PBE gives L12 TiRh3 a D_calc of 10.40 g/cm^3, a ⟨dNN⟩ of 2.721 Å, a cell length a of 3.847 Å and an average Rh-site bond length (12 nearest neighbors) of 2.721 Å. In the lab, it shows a density of 10.51 g/cm³ and a = 3.823 Å (AuCu3 type, alloys with 73 to 80 at.% Rh).
PBEsol gives tantalum niobium nitride (TaNbN2) [P-6] a D_calc of 11.16 g/cm^3, a ⟨dNN⟩ of 2.080 Å, a cell length a of 5.189 Å, a unit cell dimension c of 5.780 Å and an avg. 1NN shell distance (Nb site) of 2.102 Å.
PBEsol gives nickel silicide (NiSi2) [Fm-3m] a D_calc of 4.875 g/cm^3, a ⟨dNN⟩ of 2.334 Å, a cell length a of 5.389 Å and an average Ni-site bond length (8 nearest neighbors) of 2.334 Å. In experiments on it, the density is 4.803 g/cm³ (cubic) and a = 5.395 Å (fluorite).
PBE gives potassium silver bromide (KAgBr2) [P-3m1] a D_calc of 4.181 g/cm^3, a ⟨dNN⟩ of 3.050 Å, a cell length a of 4.359 Å, a unit cell dimension c of 7.405 Å and an average Ag-site bond length (6 nearest neighbors) of 2.968 Å.
PBEsol predicts that lutetium platinum nickel silicide (LuPtNiSi2) [I4mm] has a D_calc of 10.40 g/cm^3, a ⟨dNN⟩ of 2.445 Å, a cell length a of 3.904 Å, a unit cell dimension c of 10.17 Å and an average Lu-site bond length (18 nearest neighbors) of 3.198 Å.
PBE gives Ni3Ga [Pm-3m] a D_calc of 8.860 g/cm^3, a ⟨dNN⟩ of 2.535 Å, a cell length a of 3.585 Å and an average Ga-site bond length (12 nearest neighbors) of 2.535 Å. As measured, it has a = 3.585 Å (AuCu3 type).
r²SCAN gives lutetium gallium oxide (LuGaO3) [P63cm] a D_calc of 8.235 g/cm^3, a ⟨dNN⟩ of 1.978 Å, a cell length a of 5.934 Å, a unit cell dimension c of 11.61 Å and an average Lu-site bond length (7 nearest neighbors) of 2.269 Å. Experiment gives LuGaO3 (phase not stated) a density of 8.8 g/cm³.
PBEsol predicts that scandium indium gallium nitride (Sc2InGa3N6) [P31m] has a D_calc of 5.302 g/cm^3, a ⟨dNN⟩ of 1.986 Å, a cell length a of 5.767 Å, a unit cell dimension c of 5.414 Å and an average Sc-site bond length (4 nearest neighbors) of 2.062 Å.
PBE gives tantalum niobium carbide (Ta3Nb3C4) [P3m1] a D_calc of 11.16 g/cm^3, a ⟨dNN⟩ of 2.197 Å, a cell length a of 3.143 Å, a unit cell dimension c of 30.26 Å and an avg. 1NN shell distance (Nb site) of 2.223 Å.
LDA predicts that Cd2Au [I4/mcm] has a D_calc of 11.96 g/cm^3, a ⟨dNN⟩ of 2.789 Å, a cell length a of 6.601 Å, a unit cell dimension c of 5.378 Å and an average Cd-site bond length (15 nearest neighbors) of 3.221 Å.
PBEsol gives tungsten hafnium carbide (WHf4C5) [R-3m] a D_calc of 13.55 g/cm^3, a ⟨dNN⟩ of 2.260 Å, a cell length a of 3.213 Å, a unit cell dimension c of 39.40 Å and an average Hf-site bond length (6 nearest neighbors) of 2.290 Å.
PBEsol gives BaCaC2O6 [R-3m] a D_calc of 3.561 g/cm^3, a ⟨dNN⟩ of 1.560 Å, a cell length a of 5.208 Å, a unit cell dimension c of 17.71 Å and an average Ca-site bond length (6 nearest neighbors) of 2.280 Å. As measured, BaCaC2O6 (phase not stated) has a density of 3.65 g/cm³.
PBEsol gives Ni3Ag3In2 intermetallic [Pm] a D_calc of 10.08 g/cm^3, a ⟨dNN⟩ of 2.659 Å, a cell length a of 4.849 Å, a unit cell dimension b of 4.461 Å, a unit cell dimension c of 5.556 Å and a lattice parameter β (conventional cell) of 91.69 °.
PBE predicts that Al5PAs2Sb2 [Imm2] has a D_calc of 3.653 g/cm^3, a ⟨dNN⟩ of 2.488 Å, a cell length a of 4.161 Å, a unit cell dimension b of 20.89 Å, a unit cell dimension c of 5.848 Å and an average Al-site bond length (4 nearest neighbors) of 2.551 Å.
PBEsol gives Sr2TiSnO6 [I4/m] a D_calc of 5.817 g/cm^3, a ⟨dNN⟩ of 2.093 Å, a cell length a of 5.582 Å, a unit cell dimension c of 8.023 Å and an average Ti-site bond length (6 nearest neighbors) of 1.957 Å.
PBE gives YCu6Al6 [Immm] a D_calc of 5.493 g/cm^3, a ⟨dNN⟩ of 2.603 Å, a cell length a of 5.072 Å, a unit cell dimension b of 8.613 Å, a unit cell dimension c of 8.747 Å and an average Y-site bond length (20 nearest neighbors) of 3.193 Å.